Computed values

crystal & system & theory & remark & Gibbs energy barrier at 25 °C (largest rise from the reactants or any minimum reached first) [kJ/mol] & log10 of the Eyring rate per bond in s⁻¹ (25 °C, 1 mol/L of etchant) \\
\hline
aqueous oxidation of the Si-H bond of Si(OSiH3)3-H (a cluster model of silicon's native oxide) by ClO⁻ & microsolvated by 3 additional H2O, c(etchant) = 1 mol/L, oxidation in multiple steps & PBE0-D3(BJ)/SMD//B3LYP-D4 & this method missed its lab check & 58.3 & 2.6 \\